DFT results

α-quartz SiO2, nearest-neighbor Al_{Si}–As_{Si} pair, charge +1, spin 1/2, about C1 symmetry, nucleus: Si with 4 O at 1.59 to 1.68 Å, 1.68 Å from the atom with the most spin / HSE06 (remark: HSE06, which gave the structure, may spread the hole too far; the isotropic part lacks core polarization) / principal ²⁹Si hyperfine value (smallest in size): 26.8 MHz / principal ²⁹Si hyperfine value (middle in size): 28.4 MHz / principal ²⁹Si hyperfine value (largest in size): 29.8 MHz
gas-phase dissociation MoCpBr2⁺ → MoBr2 + Cp⁺ / ωB97M-V//ωB97X-D3(BJ) (remark: not checked against measurements) / dissociation energy at 0 K: 4.83 eV